First-principles data

harmonic transition-state theory on rev-vdW-DF2 predicts that the elementary step Cu(CH3C(CH2)CH3)* → Cu* + CH3C(CH2)CH3* on θ-CuAl2(101) with Al/Cu termination (remark: this method missed its lab check on barriers) has a log10 of the forward rate constant in s⁻¹ (200 °C) of 6.7, a log10 of the forward rate constant in s⁻¹ (300 °C) of 7.7, a log10 of the forward rate constant in s⁻¹ (400 °C) of 8.4 and a log10 of the backward rate constant in s⁻¹ (300 °C, per site at unit coverages) of 8.5.

harmonic transition-state theory on r2SCAN+rVV10//rev-vdW-DF2 predicts that the reaction RuH2(PF3)4* → RuH2(PF3)3* + PF3* on Al-terminated RuAl(100) precovered with 1.9 CH3CH(CH2)CH3 per nm² (1.61 nm² cell) (remark: the same calculation in rev-vdW-DF2 missed its lab check on clean surfaces' barriers; an adsorbed state may be short-lived; may be too fast, as any rise to the separated fragments isn't counted; further bonds break past the saddle) has a log10 of the forward rate constant in s⁻¹ (200 °C) of 5.2, a log10 of the forward rate constant in s⁻¹ (300 °C) of 6.6 and a log10 of the forward rate constant in s⁻¹ (400 °C) of 7.7.

harmonic transition-state theory on rev-vdW-DF2 gives the reaction Hf(NH2)Cp2Cl2* → HfCp2(NH)Cl2* + H* on Hf/N-terminated HfN(100) (remark: this method missed its lab check on barriers; an adsorbate's ring lies on the surface, and has nearly left its metal) a log10 of the forward rate constant in s⁻¹ (200 °C) of 4.5, a log10 of the forward rate constant in s⁻¹ (300 °C) of 5.9 and a log10 of the forward rate constant in s⁻¹ (400 °C) of 6.9.

harmonic transition-state theory on optB88-vdW//rev-vdW-DF2 predicts that the bond-breaking step O3* → O2* + O* on oxygen-precovered rhodium (211), 7.5 O nm⁻² (1.07 nm² cell) (remark: the same calculation in rev-vdW-DF2 missed its lab check on clean surfaces' barriers; a stray imaginary mode, so a lower structure may lie near; an adsorbed state may be short-lived; it may split as it lands; the layer rearranges into a higher form than its reference, and a lower one may exist; no saddle, as the path falls straight to the products) has a log10 of the forward rate constant in s⁻¹ (200 °C) of 11.9, a log10 of the forward rate constant in s⁻¹ (300 °C) of 12.0 and a log10 of the forward rate constant in s⁻¹ (400 °C) of 12.1.

harmonic transition-state theory on optB88-vdW//rev-vdW-DF2 gives surface Al(CH3)3 splitting into Al(CH3)2 and CH3, all adsorbed, on Al/Co-terminated CoAl(110) precovered with 3.3 PF3 per nm² (0.91 nm² cell) (remark: the same calculation in rev-vdW-DF2 missed its lab check on clean surfaces' barriers; it may split as it lands; no saddle, as the path falls straight to the products; DFT didn't follow the whole path) a log10 of the forward rate constant in s⁻¹ (200 °C) of 11.9, a log10 of the forward rate constant in s⁻¹ (300 °C) of 12.1 and a log10 of the forward rate constant in s⁻¹ (400 °C) of 12.2.

harmonic transition-state theory on RPBE//rev-vdW-DF2 predicts that the reaction Ru(cymene)(chd)* → Ru(cyclo[C(CH(CH2)(CH3))CHCHC(CH3)CHCH])(chd)* + H* on Ru(10-15) (chd: 1,3-cyclohexadiene, cymene: p-cymene) (remark: an adsorbate's ring lies on the surface, and has nearly left its metal) has a log10 of the forward rate constant in s⁻¹ (200 °C) of 3.0, a log10 of the forward rate constant in s⁻¹ (300 °C) of 4.6, a log10 of the forward rate constant in s⁻¹ (400 °C) of 5.8 and a log10 of the backward rate constant in s⁻¹ (300 °C, per site at unit coverages) of 6.6.

harmonic transition-state theory on r2SCAN+rVV10//rev-vdW-DF2 predicts that the reaction Ti(CH3CH(CH2)O)(CH3CH(CH3)O)3* → Ti(CH3CH(CH3)O)3* + CH3CH(CH2)O* on Si/Ti-terminated Ti5Si3(0001) (remark: the same calculation in rev-vdW-DF2 missed its lab check on barriers; run without spin, with rev-vdW-DF2's change with spin added; the program warned about an electronic state; the barrier may be too low, as DFT didn't follow the whole path) has a log10 of the forward rate constant in s⁻¹ (200 °C) of 9.6, a log10 of the forward rate constant in s⁻¹ (300 °C) of 10.3, a log10 of the forward rate constant in s⁻¹ (400 °C) of 10.7 and a log10 of the backward rate constant in s⁻¹ (300 °C, per site at unit coverages) of 0.5.

harmonic transition-state theory on rev-vdW-DF2 gives the reaction AlH3(N(CH3)3)* → AlH3* + N(CH3)3* on Al-terminated Al3Ta(110) precovered with 17.2 Al per nm² (1.4 nm² cell) (remark: this method missed its lab check on clean surfaces' barriers; may be too fast, as any rise to the separated fragments isn't counted) a log10 of the forward rate constant in s⁻¹ (200 °C) of 5.3, a log10 of the forward rate constant in s⁻¹ (300 °C) of 6.7, a log10 of the forward rate constant in s⁻¹ (400 °C) of 7.7 and a log10 of the reaction probability per collision from the gas (300 °C) of -4.4.